DFT-HSE06 gives a pair made of a Ta atom occupying a Hf lattice site and a N atom occupying an O lattice site in monoclinic HfO2 (charge -1, spin 1/2, on the O site with 4 Hf at a mean 2.20 Å, about C1 symmetry, nucleus: O with 3 Hf at 2.14 to 2.22 Å and 1 Ta at 2.18 Å, 2.18 Å from the atom with the most spin) a ¹⁷O isotropic hyperfine coupling constant of 0.68 MHz, a ¹⁷O anisotropic hfi parameter (A∥ − a)/2 of -5.26 MHz, a ¹⁷O nuclear quadrupole coupling e²Qq/h of -1.38 MHz, a ηQ of 0.38, a Voronoi atomic spin population ρ of 0.050 electrons and a spin-up minus spin-down p occupation in the atom's PAW sphere of 0.011 electrons.

DFT-HSE06 predicts that W on Hf's site in HfZrO4 in Pc (polar orthorhombic phase, Hf and Zr in alternate (001) planes, charge -2, spin 1, about C1 symmetry, nucleus: O with 1 Hf at 2.03 Å, 2 Zr at 2.08 to 2.81 Å and 1 W at 2.10 Å, 2.1 Å from the atom with the most spin) (remark: this charge is never the stable one) has a ¹⁷O isotropic hyperfine coupling constant of 2.66 MHz, a ¹⁷O anisotropic hfi parameter (A∥ − a)/2 of 2.50 MHz, a ¹⁷O nuclear quadrupole coupling e²Qq/h of -2.47 MHz, a ηQ of 0.87, a Voronoi atomic spin population ρ of 0.070 electrons and a site-projected net spin of s character (PAW sphere) of -0.001 electrons.

DFT-HSE06 gives an Os atom occupying a Zr lattice site in monoclinic ZrO2 in P21/c, monoclinic (charge +3, spin 1/2, about C1 symmetry, nucleus: O with 1 Os at 2.11 Å, 3 Zr at 2.22 to 2.35 Å and 2 O at 2.34 to 2.39 Å, 2.11 Å from the atom with the most spin) a ¹⁷O isotropic hyperfine coupling constant of 2.18 MHz, a ¹⁷O anisotropic hfi parameter (A∥ − a)/2 of 3.39 MHz, a ¹⁷O nuclear quadrupole coupling e²Qq/h of -6.46 MHz, a ηQ of 0.16, a Voronoi atomic spin population ρ of -0.005 electrons and a spin-up minus spin-down p occupation in the atom's PAW sphere of -0.011 electrons.

r²SCAN on HSE06 geometries gives Y on Al's site next to interstitial O in alpha-Al2O3 in R-3c (charge +2, spin 1, about C1 symmetry, nucleus: O with 3 Al at 1.80 to 1.89 Å and 1 Y at 2.21 Å, 2.16 Å from the atom with the most spin) (remark: in a test radical the isotropic part was over 25% off the all-electron value) a ¹⁷O isotropic hyperfine coupling constant of -28.1 MHz and a ¹⁷O anisotropic hfi parameter (A∥ − a)/2 of -19.2 MHz.